{"formula": "Sr3ScRhO6", "sg": "R-3c", "xc": "r2SCAN meta-GGA", "elastic stiffness constant C11 [GPa]": 209, "elastic stiffness constant C12 [GPa]": 80.8, "elastic stiffness constant C13 [GPa]": 66.7, "elastic stiffness constant C33 [GPa]": 277, "elastic stiffness constant C44 [GPa]": 66.4, "elastic stiffness constant C14 [GPa]": 10.6}
{"formula": "Sc₄MgAg₅", "sg": "P4/mmm, #123", "xc": "r2SCAN meta-GGA", "elastic stiffness constant C11 [GPa]": 107, "elastic stiffness constant C12 [GPa]": 71.6, "elastic stiffness constant C13 [GPa]": 70.9, "elastic stiffness constant C33 [GPa]": 112, "elastic stiffness constant C44 [GPa]": 48.1, "elastic stiffness constant C66 [GPa]": 52.2}
{"formula": "C₁₃H₁₂MnN₈", "sg": "P1̄, #2", "xc": "r²SCAN+rVV10", "elastic stiffness constant C24 [GPa]": -2.5, "elastic stiffness constant C25 [GPa]": 1.3, "elastic stiffness constant C26 [GPa]": -6.6, "elastic stiffness constant C34 [GPa]": -0.9, "elastic stiffness constant C35 [GPa]": 3.7, "elastic stiffness constant C36 [GPa]": -1.5}
{"formula": "Sc₆PtSb₂", "sg": "P6̄2m, #189", "xc": "r2SCAN meta-GGA", "elastic stiffness constant C11 [GPa]": 143, "elastic stiffness constant C12 [GPa]": 56.0, "elastic stiffness constant C13 [GPa]": 59.3, "elastic stiffness constant C33 [GPa]": 112, "elastic stiffness constant C44 [GPa]": 54.6}
{"formula": "Ca₃Mg₇Ga₄", "sg": "C2/m, #12", "xc": "r2SCAN meta-GGA", "elastic stiffness constant C46 [GPa]": 1.5}
{"formula": "Cd₃Te₂S", "sg": "P3m1, #156", "xc": "r²SCAN+rVV10", "elastic stiffness constant C11 [GPa]": 69.8, "elastic stiffness constant C12 [GPa]": 36.4, "elastic stiffness constant C13 [GPa]": 33.5, "elastic stiffness constant C33 [GPa]": 76.9, "elastic stiffness constant C44 [GPa]": 11.7, "elastic stiffness constant C14 [GPa]": -5.9}
{"formula": "PdC10N2H8Br2Cl2", "sg": "P-1", "xc": "r²SCAN+rVV10", "elastic stiffness constant C45 [GPa]": -7.4, "elastic stiffness constant C46 [GPa]": -4.5, "elastic stiffness constant C56 [GPa]": 4.4}
{"formula": "SrGa2H2", "sg": "P-3m1", "xc": "r2SCAN meta-GGA", "elastic stiffness constant C11 [GPa]": 140, "elastic stiffness constant C12 [GPa]": 25.9, "elastic stiffness constant C13 [GPa]": 18.0, "elastic stiffness constant C33 [GPa]": 73.6, "elastic stiffness constant C44 [GPa]": 45.1, "elastic stiffness constant C14 [GPa]": -12.7}